When W2Pt6Cu3Ag (I4mm) is calculated with OFR2 (remark: doubtful: it includes the strain energy of another functional's geometry), the E_form is -0.2 eV per atom.
We ran DFT (PBEsol) on CsRb3Cd2Sn2Te8 (P222) and found that its E_form is -0.6 eV per atom.
When orthorhombic In3Ga3As2Sb4 (C222, no. 21) is calculated with DFT (PBEsol), the E_form is 0.0 eV per atom.
When a nanosheet of rhombohedral ordered In0.5Ga0.5S0.5Te0.5 (R3m, no. 160) (1-layer) is calculated with r2SCAN+D3(BJ)-ATM+SOC, the E_form is -0.5 eV per atom.
When ScCu2Ag3 (Imm2) is calculated with r2SCAN meta-GGA, the E_form is -0.1 eV per atom.
When orthorhombic BaCaSn (Pnma, no. 62) is calculated with r2SCAN+SOC (remark: doubtful: it includes the strain energy of another functional's geometry), the E_form is -0.8 eV per atom.
We ran DFT (PBEsol) on monoclinic ordered RbInSe0.5S1.5 (Pm, no. 6) and found that its E_form is -0.9 eV per atom.
When orthorhombic CaNiIn2 (Cmcm, no. 63) is calculated with HSE06 hybrid DFT (remark: doubtful: it includes the strain energy of another functional's geometry), the E_form is -0.4 eV per atom.
When orthorhombic ordered Mg0.5Zn0.5In2SiN4 (Amm2, no. 38) is calculated with DFT-LDA (remark: doubtful: it includes the strain energy of another functional's geometry), the E_form is -0.9 eV per atom.
We ran HSE06 hybrid DFT on tetragonal LiCu2AgZrSe4 (P-42m, no. 111) and found that its E_form is -0.9 eV per atom.
When orthorhombic ordered CaAg2Sn0.5Ge1.5 (Amm2, no. 38) is calculated with r2SCAN meta-GGA, the E_form is -0.3 eV per atom.
We ran r2SCAN meta-GGA on Ta2Ni3Ge (P63/mmc) and found that its E_form is -0.3 eV per atom.